DD-PBE0 on HSE06 geometries gives a Mo atom occupying an Al lattice site in corundum (aluminium oxide) (charge -1, spin 1, about C3 symmetry, nucleus: Mo with 6 O at 2.10 to 2.12 Å, part of the defect and with the most spin) a spin density integrated over the atom's Voronoi cell of 1.604 electrons.
DD-PBE0 on HSE06 geometries gives N on O's site next to Sn on Hf's site in monoclinic HfO2 (space group P21/c) (charge 0, spin 1/2, on the O site with 3 Hf at a mean 2.08 Å, about C1 symmetry, nucleus: Hf with 6 O at 2.04 to 2.25 Å and 1 N at 2.19 Å, 2.19 Å from the atom with the most spin) (remark: this charge is never the stable one) a spin density integrated over the atom's Voronoi cell of -0.008 electrons.